{"formula": "amorphous Si₃N₄ surface with 4.3 NH₂ nm⁻² and 4.3 NH nm⁻²", "case": "tetrakis(dimethylamido)hafnium adsorbed on a full inhibitor layer of hexafluoroacetylacetone (enol) (bound by Hhfac + NH2* → C5HO2F6* + NH3; 1.7 per nm²), A = 1.16 nm² per cell", "xc": "rev-vdW-DF2//r²SCAN+rVV10", "remark": "not checked against measurements; one patch of a glass that a learned potential made; the slab has a lower form", "energy of molecular adsorption, with negative values meaning bound [eV]": -0.57}